DFT results

bare amorphous Al₂O₃ substrate, reaction Hf(NEtMe)4 → Hf(NEtMe)3* + NEtMe* (Hf(NEtMe)4 = tetrakis(ethylmethylamido)hafnium), 1.11 nm² cell
functional: r2SCAN+rVV10
remark: an unconfirmed saddle; crowded by its periodic images; one patch of a glass that a learned potential made
transition-state Bader charge of the reacting Al atom: 2.56 e
transition-state Bader charge of the reacting O atom: -1.67 e
transition-state Bader charge of the reacting Hf atom: 2.49 e
transition-state Bader charge of the reacting N atom: -1.47 e